{"compound": "Sr2ScBiO6", "space_group": "R-3, #148", "method": "r2SCAN+SOC", "calculated largest energy gap near the Fermi level [eV]": 2.748, "calculated ε(lowest unoccupied) − ε(highest occupied) [eV]": 2.748}
{"compound": "Ti7CN6", "space_group": "C2/m, #12", "system": "neutral titanium-site vacancy (site 1 of 4), 42-atom cell, from the pure elements", "method": "DFT-HSE06", "remark": "doubtful: it includes the strain energy of another functional's geometry", "formation energy [eV]": 4.26}
{"compound": "AgInZrTe3", "space_group": "P2_1/m, #11", "method": "DFT (LDA)", "remark": "doubtful: it includes the strain energy of another functional's geometry", "heat of formation [eV per atom]": -0.50}
{"compound": "Lu3NiAl3Ge2", "space_group": "P-62m, #189", "method": "DFT-r2SCAN", "heat of formation [eV per atom]": -0.79}